{"formula": "AlB2-type NbB2", "sg": "P6/mmm", "case": "Nb-site Fe, substitution level 1/8", "xc": "LDA", "remark": "doubtful: it includes the strain energy of another functional's geometry", "substitutional energy [eV]": 2.57}
{"formula": "hexagonal Cu3Sn2Bi", "sg": "P63/mmc", "case": "Sn-site In, substitution level 1/12", "xc": "LDA", "remark": "doubtful: it includes the strain energy of another functional's geometry", "substitutional energy [eV]": -0.07}
{"formula": "Ti2InN", "sg": "P63/mmc", "case": "Ag substituting for Ti, 1 in 16", "xc": "SCAN+rVV10", "remark": "doubtful: it includes the strain energy of another functional's geometry", "substitutional energy [eV]": 3.14}
{"formula": "tetragonal RuRh2Pd", "sg": "P4/mmm", "xc": "MACE-MPA-0 (machine-learned potential)", "elastic stiffness c44 [GPa]": 154.5, "isotropic Poisson ratio (VRH)": 0.279, "longitudinal acoustic velocity (polycrystalline average) [km/s]": 5.922, "polycrystalline shear wave velocity [km/s]": 3.281, "Debye characteristic temperature from elastic data [K]": 447.8}
{"formula": "hexagonal Ta6FeGa2", "sg": "P-62m", "xc": "r2SCAN", "heat of formation [eV atom⁻¹]": -0.19}
{"formula": "tetragonal AlN(110) surface", "sg": "P42/mnm", "case": "5.6-Å-thick slab", "xc": "PBEsol", "E_surf [J m⁻²]": 2.47}
{"formula": "rhombohedral MgCN2(11-20) surface", "sg": "R-3m", "case": "6.5-Å-thick slab", "xc": "LDA", "theoretical band gap [eV]": 3.55}
{"formula": "tetragonal V4W5", "sg": "I4/mmm", "case": "vanadium-site Ti, dopant: Ti, 25%", "xc": "r2SCAN", "unit-cell edge length a [Å]": 9.308, "length of lattice vector c [Å]": 3.113, "average distance from the dopant site to its 8 nearest neighbors [Å]": 2.729, "atomic volume change ΔΩ/Ω_0 [%]": 2.330}